Compound	Symmetry	Case	Functional	Remark	Net magnetic moment [μB per atom]
ordered Ti0.75Zr0.25	Cmmm	on the lattice of Sc3Zr	DFT (r2SCAN)	doubtful	0.2
Mn4CN	Fdd2	-	hybrid DFT (HSE06)	doubtful	2.4
ordered ScZr0.5Ti0.5Ag4	I4/mmm	-	HSEsol	-	0.1
Ti4CoPd	P4/mmm	-	rev-vdW-DF2	-	0.1
La2FeAlO6	I4/m	+3% biaxial strain in the (001) plane	r²SCAN+rVV10	not the ground state	0.5
Mg3Mn3Se4Te2	P3m1	-	v2-sregTM	not the ground state	1.2
EuAgBi	P63mc	-	mBEEF	-	2.3
HgMn3S2Te2	R3m	on the lattice of HgZn3S2Te2	hybrid DFT (HSE06)	-	1.9
Rb2VF4	I4/mmm	+1% biaxial strain in the (001) plane	DFT-PBEsol	-	0.0
Sc2TiAl	Fm-3m	-	SCAN+rVV10	-	0.9
VNi2	Cmcm	-	r²SCAN+SOC	-	0.2
Cr2Ni	Fd-3m	on the lattice of Cr2Ir	DFT (r2SCAN)	-	0.0
Co6CuRuAl4	I4mm	-	DFT (LDA)	-	0.5
Co4Si	I4/m	-0.5% uniaxial strain along [001]	hybrid DFT (HSE06)	-	1.4
L12 CrNi3	-	-	DFT (LDA)	-	0.5
Zr2VMn	R-3m	on the lattice of Zr2VW	hybrid DFT (HSE06)	-	0.9